| Crystal | Space group | Case | Theory | Remark | Result |
|---|---|---|---|---|---|
| TiZr3Ni4 | Pmmm | - | WC | - | density of states within about 0.2 eV of the Fermi energy 1.101 states/eV per atom |
| BaEr2CuO5 | Immm | - | r2SCAN meta-GGA | - | density of states within about 0.2 eV of the Fermi energy 0.096 states/eV per atom; spin polarization near the Fermi level 3.99 %; largest single-site spin moment (m_max) 2.946 μB |
| Sc3Ni2Ag | P4/mmm | +2.4% biaxial strain in the (100) plane, other dimensions held | OFR2 | - | density of states within about 0.2 eV of the Fermi energy 0.753 states/eV per atom |
| Sc4FeZnAlGa | R3m | - | DFT (PBEsol) | - | density of states within about 0.2 eV of the Fermi energy 0.533 states/eV per atom |
| TaTiMoPd | P4mm | +4.5% shear strain between [100] and [001] | DFT-LDA | - | density of states within about 0.2 eV of the Fermi energy 0.773 states/eV per atom; average electron speed at the Fermi level 3.488 10⁵ m/s; strain energy 6.323 meV atom⁻¹; stress in shear 2.915 GPa |
| BaNiSnGe2 | I4mm | - | rMS-RPBEl | - | density of states within about 0.2 eV of the Fermi energy 0.375 states/eV per atom |
| PdCoO2 delafossite | - | +1% uniaxial strain along [0001] | HSE06 hybrid DFT | - | density of states within about 0.2 eV of the Fermi energy 0.079 states/eV per atom; strain energy 1.806 meV atom⁻¹; uniaxial tensile stress (negative in compression) 5.684 GPa |
| SrFe2Se6 | P-31m | at 1 GPa | DFT (PBEsol) | doubtful: the cells may differ in a second way, such as a distortion that only some of them made, so their differences needn't come from the stated change | density of states within about 0.2 eV of the Fermi energy 0.743 states/eV per atom; spin polarization near the Fermi level -40.58 %; largest single-site spin moment (m_max) 1.458 μB |
| Cu5Li4 | I4/mmm | - | GAM | doubtful | density of states within about 0.2 eV of the Fermi energy 0.358 states/eV per atom |
| Au3Ni4In2 | C2/m | +2% biaxial strain in the (001) plane | HSE06 hybrid DFT | - | density of states within about 0.2 eV of the Fermi energy 0.321 states/eV per atom; strain energy 9.575 meV atom⁻¹; mean in-plane stress (negative in compression) 4.838 GPa |
| ZrAgGe | P4/nmm | on the lattice of ZrCuGe | r2SCAN meta-GGA | - | density of states within about 0.2 eV of the Fermi energy 0.352 states/eV per atom |
| Co3Ni | P-6m2 | at 4 GPa | TPSS | - | density of states within about 0.2 eV of the Fermi energy 0.882 states/eV per atom; average electron speed at the Fermi level 3.230 10⁵ m/s; spin polarization near the Fermi level -68.53 %; largest single-site spin moment (m_max) 1.728 μB |
| TaMo2CN2 | P3m1 | - | r2SCAN meta-GGA | - | density of states within about 0.2 eV of the Fermi energy 0.332 states/eV per atom |
| Zr2Ir3CuSi4 | P-4m2 | +1% biaxial strain in the (001) plane | r2SCAN+SOC | - | density of states within about 0.2 eV of the Fermi energy 0.388 states/eV per atom |
| Cu5GaAl4 | P4/mmm | - | r2SCAN meta-GGA | doubtful | density of states within about 0.2 eV of the Fermi energy 0.222 states/eV per atom |
| V6GeSi | Pm-3 | at 6 GPa | DFT-LDA | - | density of states within about 0.2 eV of the Fermi energy 1.512 states/eV per atom |